Calculations on a substitutional vanadium impurity at the silicon site adjacent to a substitutional gallium impurity at the silicon site in 4H-carborundum (P6_3mc) (ground-state configuration in each charge state) with DD-r²SCAN (remark: not checked against measurements) yield a minimum principal component of the elastic dipole tensor for q = 0 (positive = expansive) of 5.5 eV, a second-largest principal component of the elastic dipole tensor for charge state 0 (positive if the defect expands the lattice) of 10.4 eV and a largest principal value of the elastic dipole tensor in charge state 0 (positive for lattice expansion) of 11.0 eV.

With DD-r²SCAN, we obtain for a nearest-neighbor Zn_{Al}–Ca_{Al} pair in alpha-aluminium oxide (ground-state configuration in each charge state) (remark: the supercell may bias an open shell's anisotropy; not checked against measurements) a lowest principal value of the elastic dipole tensor for q = -1, EF = E_VBM (positive = expansive) of 18.7 eV, an elastic dipole tensor, middle principal component, q = -1, EF at VBM, positive if the defect expands the lattice of 31.4 eV and a highest elastic dipole principal value for the defect with charge -1, Fermi level at the top of the valence band (expansion positive) of 39.5 eV.

With DD-r²SCAN, we obtain for a nearest-neighbor F_{i}–S_{O} pair in baddeleyite-type hafnium dioxide (ground-state configuration in each charge state) (remark: not checked against measurements) a lowest principal value of the elastic dipole tensor for q = -1, EF = E_VBM (positive = expansive) of 5.7 eV, an elastic dipole tensor, middle principal component, q = -1, EF at VBM, positive if the defect expands the lattice of 13.8 eV and a highest elastic dipole principal value for the defect with charge -1, Fermi level at the top of the valence band (expansion positive) of 22.8 eV.